According to r²SCAN, a (211)-oriented B2 ReAl surface has a work function Φ of 4.58 eV.
According to HSE06, orthorhombic RbKLuYO4 in Pmma, #51 has a calculated smallest valence-to-conduction band separation at the same k-point of 5.35 eV.
According to r²SCAN, rhombohedral LiCr2RuO6 in R3, #146 (remark: the magnetic order is undecided) has a total magnetic moment per atom of 0.00 μ_B/atom.
According to r²SCAN+U, Rb9Ni8O17 in Imm2 has a mass density of 3.68 g cm⁻³ and an E_hull (compound itself excluded from the hull) of 40 meV/atom.
At the r²SCAN level, tetragonal K2CaC4 in P4_2/nnm, #134 shows a total magnetic moment per atom of 0.00 μ_B/atom.
At the PBEsol+DMFT at 600 K with a fixed double counting, paramagnetic level, hexagonal Co5Pd in P-62m, #189 (double counting: fixed, kelvin: 600) shows a charge gap of the paramagnetic DMFT solution of 0.0 eV, a ratio of the DMFT effective mass to the band mass of 2.4, a Sommerfeld parameter γ per f.u. in dynamical mean-field theory (DMFT) of 111.7 mJ/(mol K²), a largest long-lived local moment along one axis in paramagnetic DMFT of 0.9 μB and a largest DMFT instantaneous on-site magnetic moment (z component) of 1.67 μB.
According to r²SCAN+D4, orthorhombic AuTe2Cl in Cmcm, #63 has a mass density of 7.52 g cm⁻³, an E_hull (compound itself excluded from the hull) of -42 meV/atom and a total DOS at the Fermi energy of 0.06 per eV per atom.
According to r²SCAN+rVV10, rhombohedral Ba3Ag2C6S4 in R32, #155 has an enthalpy of formation of -0.95 eV per atom.
According to r²SCAN, orthorhombic NiSnAs in Pmn2_1, #31 has an enthalpy of formation of -0.20 eV per atom.
According to r²SCAN, hexagonal Sc2TiO2S2 in P6_3/mmc, #194 has a mean atomic volume of 14.1 Å3/atom.
At the HSE06 level, rhombohedral NaPrMn2O6 in R32, #155 (remark: 4f moments left out) shows a largest local moment of 2.52 μB, a magnetization of 0.00 T and an energy change from FM to the most stable non-FM ordering of -58 meV per magnetic atom.
At the r²SCAN level, cubic Cs2NaTiF6 in Fm-3m, #225 shows a mass density of 4.45 g cm⁻³, an E_hull (compound itself excluded from the hull) of -50 meV/atom and an atomisation energy per atom of 4.59 eV per atom.
At the r²SCAN level, hexagonal LaIn2 in P6/mmm, #191 shows a shear modulus μ of 30 GPa and a modulus of elasticity of 77 GPa.
At the HSE06 level, cubic LiCrS in F-43m, #216 shows a mean atomic volume of 16.4 Å3/atom.
At the HSE06 under pressure (with r²SCAN's cells and pressures) level, rhombohedral magnesium nitride chloride in R-3m, #166 shows a HSE06 volume deformation potential of the minimum direct band gap of -6.80 eV.
At the r²SCANh level, trigonal CaLaH5 in P3m1, #156 shows a total magnetic moment per atom of 0.00 μ_B/atom.